DFT results

r2SCAN+rVV10 gives Ge2P2S6 (Pc) an E$_{f}$ of -0.29 eV/atom.
r2SCAN+rVV10 predicts that Li2BeF4 (Fddd) (remark: without LO-TO splitting) has a highest Γ-point phonon frequency of 898 cm⁻¹.